First-principles data

Σ5(210) Cu GB with C_Cu at the compressed site | PET-MAD (a learned potential) | segregation energy per point defect: -0.513 eV | specific grain-boundary energy: 0.396 J/m2 | GB excess volume: 0.529 Å
second configuration of the Cu Σ19(116) GB with interstitial O at site 1 | PET-MAD (a learned potential, grain ang: 20, relaxed ang: 15) | segregation energy per point defect: -0.791 eV | specific grain-boundary energy: 0.491 J/m2 | GB excess volume: 0.304 Å